Crystal & Case & Method & Remark & Lowest-energy charge state [e] \\
\hline
interstitial Li in amorphous ZrO₂ & Fermi level at mid-gap & r²SCAN & not checked against measurements; a learned potential made the glass & 1 \\